DFT results

With PBEsol, we obtain for MgZn5O6 (space group P3m1, no. 156) (uniaxially strained by -1% along [1-100]) an energy relative to the unstrained cell of 0.557 meV/atom. Calculations on TlAuAs2 (space group P4/mmm, no. 123) with PBE yield a formation energy of 0.17 eV/atom. With PBE, we obtain for K3Na2Cl5 (space group Immm, no. 71) (+1% [010] uniaxial strain, lateral dimensions fixed) an energy relative to the unstrained cell of 0.364 meV/atom and a uniaxial stress, positive in tension of 0.382 GPa. Calculations on tetragonal PbTiO3 (space group P4mm, no. 99) (uniaxially strained by -3% along [100]) with PBE yield a lattice constant c of 4.874 Å, a density of 7.154 g/cm³, a mean distance to the nearest neighbour of 1.986 Å, a shortest distance from O to its first shell of neighbours of 1.745 Å, a longest distance from O to its first shell of neighbours of 2.007 Å and a mean transverse strain of 1.499 %. As measured, unstrained PbTiO3 (P4mm) has a density of 7.9 g/cm³ (single crystal). As measured, unstrained PbTiO3 (tetragonal perovskite, P4mm) has a = 3.902, c = 4.143 Å. With PBE, we obtain for GaAl2N3 (space group Cm, no. 8) (+1% isotropic strain within the (001) plane) an electron effective mass of 0.25 m_e. Calculations on DyBi2O4F (space group P4/mmm, no. 123) with SevenNet-l3i5 (machine-learned potential) yield a lowest optical phonon at the zone centre (negative if imaginary) of -64.44 cm⁻¹. With LDA, we obtain for CdSn3Se4 (space group P4mm) a formation energy of -0.18 eV/atom. Calculations on HfNbC2 (space group Fmmm, no. 69) with PBE yield a formation energy of -0.83 eV/atom. Calculations on Co4GeSi3 (space group R3) with PET-OMat-S (machine-learned potential) yield a volume of 11.3 Å³/atom. With optB88-vdW, we obtain for Ca2WMoO8 (space group C2, no. 5) (uniaxially strained by -1.2% along [010]) (remark: doubtful) an electron effective mass of 4.63 m_e. With r2SCAN, we obtain for PtPdSi (space group F-43m, no. 216) (uniaxially strained by -1.5% along [001]) a density of states within about 0.2 eV of the Fermi level of 0.406 states/eV per atom, a mean Fermi velocity of 7.226 10⁵ m/s, an energy relative to the unstrained cell of -0.768 meV/atom and a uniaxial stress, positive in tension of -0.405 GPa. With PBE, we obtain for In3GaO6 (space group R3) (-1.6% biaxial strain in the (0001) plane) a volume of 12.2 Å³/atom.